Calculated properties

When As substituting for Se (site 3 of 4) in TiMo3Se8 in Pmm2 (1 in 16) is calculated with GFN1-xTB (tight binding) (remark: doubtful: it relaxed to a cell whose proportions differ from the given one's by over 8%), the density of states within about 0.4 eV of the Fermi level is 0.714 states/eV per atom.

When Pd5Ag4 in I4/mmm, No. 139 is calculated with r2SCAN, the density of states within about 0.4 eV of the Fermi level is 0.607 states/eV per atom.

We ran r2SCAN on I substituting for Te (site 1 of 2) in SnTe2 in P63mc, No. 186 (1 out of 16) and found that its density of states within about 0.4 eV of the Fermi level is 0.356 states/eV per atom.

When ZrSnS2Te2 in P3m1 is calculated with r2SCAN+rVV10, the density of states within about 0.4 eV of the Fermi level is 0.313 states/eV per atom.

We ran HSE06 on IrCoCu2Al6 in P3m1, No. 156 and found that its density of states within about 0.4 eV of the Fermi level is 0.201 states/eV per atom.

When Pt substituting for Ag (next to 4 Ag and 8 Au) in Au2Ag3 in I4/mmm (1 in 15) is calculated with vdW-DF3-opt1, the density of states within about 0.4 eV of the Fermi level is 0.270 states/eV per atom.

When Y substituting for Hf in Hf3VC4 in Pm-3m, No. 221 (1 out of 12) is calculated with PBEsol, the density of states within about 0.4 eV of the Fermi level is 0.334 states/eV per atom.

We ran r2SCAN+SOC on a neutral Ga-site vacancy (5-fold site) in BaIrPtGa2 in P4/nmm, No. 129 (30 atoms per supercell) and found that its density of states within about 0.4 eV of the Fermi level is 0.491 states/eV per atom.

When a neutral Pd-site vacancy in Pd2NiTe6 in P-31m, No. 162 (27 atoms per supercell) is calculated with r2SCAN, the density of states within about 0.4 eV of the Fermi level is 0.496 states/eV per atom.

When Cr substituting for Mn in V3Mn2Fe in P4/mmm (1 in 8) is calculated with PBEsol, the density of states within about 0.4 eV of the Fermi level is 0.865 states/eV per atom, the spin polarisation near the Fermi level is 13.06 % and the largest spin moment on one atom is 0.420 μB.

When Si substituting for Al in MgLa2Al in P4/mmm, No. 123 (1 out of 8) is calculated with AM05, the density of states within about 0.4 eV of the Fermi level is 0.881 states/eV per atom.

We ran r2SCAN on Hf3MoS4Te2Se2 in Cm, No. 8 and found that its density of states within about 0.4 eV of the Fermi level is 0.475 states/eV per atom and its energy of mixing from Hf2S2TeSe and Mo2S2TeSe in the Imm2 structure is 106.5 meV/atom.

When neutral antisite Y on the Ca sublattice in Ca2YAu3 in Cmmm, No. 65 (24 atoms per supercell) is calculated with PBEsol, the density of states within about 0.4 eV of the Fermi level is 0.587 states/eV per atom.

When neutral antisite Al on the vanadium sublattice (site 1 of 2) in MgV4AlC2 in P-6m2, No. 187 (32 atoms per supercell) is calculated with PBEsol, the density of states within about 0.4 eV of the Fermi level is 0.610 states/eV per atom.

When Ru substituting for Co in FeCoSi in P-62m, No. 189 (1 out of 9) is calculated with r2SCAN+rVV10, the density of states within about 0.4 eV of the Fermi level is 0.528 states/eV per atom, the spin polarisation near the Fermi level is -57.18 %, the net spin moment of the cell is 28.61 μB and the largest spin moment on one atom is 2.811 μB.

We ran TPSS on MgNiP in P63/mmc, No. 194 and found that its density of states within about 0.4 eV of the Fermi level is 0.474 states/eV per atom.

We ran r2SCAN+SOC on neutral antisite Ti on the Ge sublattice (4-fold site) in La2TiIr4Ge3 in P-4m2, No. 115 (30 atoms per supercell) (remark: doubtful: the average over energy may be far from the value at the Fermi level itself, and can even change the other way) and found that its density of states within about 0.4 eV of the Fermi level is 0.600 states/eV per atom.

When LaIrSn in P31m, No. 157 is calculated with HSE06, the density of states within about 0.4 eV of the Fermi level is 0.466 states/eV per atom.

We ran r2SCAN+SOC on La4Te3S in R-3m and found that its density of states within about 0.4 eV of the Fermi level is 0.614 states/eV per atom.

We ran rMS-RPBEl on neutral antisite Sn on the Zr sublattice (4-fold site) in Zr6AuSn2 in P31m, No. 157 (27 atoms per supercell) and found that its density of states within about 0.4 eV of the Fermi level is 0.849 states/eV per atom.

When RbSmC2O6 in C2/c is calculated with PBEsol, the density of states within about 0.4 eV of the Fermi level is 0.529 states/eV per atom, the spin polarisation near the Fermi level is 99.98 % and the largest spin moment on one atom is 4.987 μB.

We ran rVV10 on In substituting for Sn (site 2 of 2) in ZrNbSn2S8 in Pm, No. 6 (1 out of 8) and found that its density of states within about 0.4 eV of the Fermi level is 0.215 states/eV per atom.

We ran AM05+SOC on MoSi2-type Au2Al in I4/mmm and found that its density of states within about 0.4 eV of the Fermi level is 0.236 states/eV per atom.

When Y4BiTe3 in Cmmm, No. 65 is calculated with HSE06, the density of states within about 0.4 eV of the Fermi level is 0.441 states/eV per atom, the shear modulus (Hill average) is 29.87 GPa, the Young's modulus (Hill average) is 77.66 GPa, the Poisson's ratio (Hill average) is 0.300, the longitudinal speed of sound in a polycrystal is 3.958 km/s and the transverse speed of sound in a polycrystal is 2.116 km/s.